Simulation summary

| Crystal | Symmetry | Method | Result |
|---|---|---|---|
| W-Mo-Cr compound W2Mo6Cr | P-3m1 | r2SCAN | W 5d PDOS at EF (states/eV/W atom) 0.39; Mo 4d PDOS at EF (states/eV/Mo atom) 0.44; Cr 3d PDOS at EF (states/eV/Cr atom) 0.59 |
| Cs2SeI4 | I4/mmm | r2SCAN+rVV10 | ΔE(VB1–VB2) 0.22 eV |
| cesium lithium neptunium oxide CsLiNpO3 | Cmcm | r2SCAN | Nv at 300 K 8.2e+20 cm⁻³; VB1–VB2 splitting in the spin channel of the VBM 0.00 eV; absolute energy difference between the majority- and minority-spin VBMs 2.35 eV |
| Ba2AlSbAs | P21/m | r2SCAN+rVV10 | Ba 5p PDOS per atom integrated over occupied states 6.0; occupied Ba 5p band centre relative to EF -14.11 eV; Al 3p PDOS per atom integrated over occupied states 2.4; Sb 5s PDOS per atom integrated over occupied states 1.6; occupied Sb 5s band centre relative to EF -9.76 eV; Sb 5p PDOS per atom integrated over occupied states 4.2 |